First-principles data

cesium manganese arsenide (CsMn4As3) (P63/mmc, No. 194) was studied in r2SCAN+rVV10, where its mass density equals 5.13 g/cm3, its energy relative to the most stable decomposition products equals 72 meV atom⁻¹ and its energy of cohesion equals 3.48 eV per atom.

Within PBE, SnS2O7 (C2) is found to have a mass density of 2.76 g/cm3, an energy relative to the most stable decomposition products of 46 meV atom⁻¹ and an energy of cohesion of 4.35 eV per atom.